Computed values

With r2SCAN+rVV10, we obtain for MnSnS4 [P2/m] an electron effective mass at 13° from the a axis of 0.42 m_e, an effective mass of electrons along the crystallographic b axis of 0.79 m_e and an electron effective mass along a direction 13° from the reciprocal axis c* of 1.7 m_e.

With r2SCAN+rVV10, we obtain for C$_{14}$H$_{11}$CrNO$_{2}$ [No. 2] an electron effective mass along an axis tilted 6 degrees from [101] of 5.1 m_e and an electron effective mass along an axis tilted 9 degrees from [10$\bar{1}$] of 15 m_e.

With r2SCAN+rVV10, we obtain for C8H13CuN5O7 [P-1] an electron effective mass along [001] of 40 m_e.

Calculations on TiNpNa$_{2}$S$_{4}$ [No. 10] with r2SCAN yield an effective mass of electrons along the crystallographic b axis of 1.1 m_e and an electron mass parallel to the a-axis of 2.3 m_e.